Simulation summary

Task: estimate the DFT-PBEsol result for SnZn4Te2Se3 (No. 8).
Answer: mean atomic volume 26.2 Å3/atom